Computed values

Ni<sub>6</sub>CoFe<sub>2</sub>Mn [P2<sub>1</sub>/m]
functional: r²SCAN
average volume per atom: 11 A^3/atom

CuTaTi(100) slab [P4/nmm], 9.5 Å slab
functional: HSE06
remark: doubtful: it includes the strain energy of another functional's geometry
specific surface energy: 2.3 J m⁻²

Au8Ga2Sb [C2/m], (110) surface, 3.7 Å film
functional: BEEF-vdW
WF: 4.9 eV

InMg<sub>2</sub>SrGe(100) slab [I4mm], 4.5 Å slab
functional: r²SCAN
mean nearest-neighbour distance: 2.772 angstrom
film thickness measured between the outermost atomic centers: 2.889 angstrom
shortest interatomic distance: 2.638 angstrom

Ni<sub>2</sub>CoSe<sub>4</sub>(010) slab [C2/m], 5.4 Å slab
functional: PBEsol+DMFT
maximum long-time d-shell magnetic moment in the paramagnetic phase: 0.299 Bohr magnetons
maximum short-time (τ = 0) d-shell moment: 1.493 Bohr magnetons
quasiparticle mass enhancement 1/Z: 1.336

Al8SiCN4S2 [Amm2]
functional: PET-OMat-S (machine-learned potential)
formation energy: -0.7 eV/atom

Nb<sub>2</sub>Ta<sub>6</sub>Ti(10-10) slab [P-3m1], 8.0 Å slab
functional: optB88-vdW
WF: 4.2 eV

ordered Ga<sub>0.25</sub>Al<sub>0.75</sub>P<sub>0.5</sub>As<sub>0.5</sub> [P-4m2], neutral aluminum antisite on the gallium site, 32-site supercell
functional: GGA-PBEsol
calculated largest gap near E<sub>F</sub>: 1.362 eV
calculated E<sub>LUMO</sub> − E<sub>HOMO</sub>: 1.362 eV